crystal & symmetry & case & method & density of states within about 0.2 eV of the Fermi energy [states/eV per atom] & strain energy E$_s$ [meV/atom] & axial stress under uniaxial loading (tensile positive) [GPa] \\
\hline
PtPd$_2$NiSi$_4$ & Pm & [100] axis strained uniaxially by +1% & PBEsol & 0.283 & 0.890 & 1.821 \\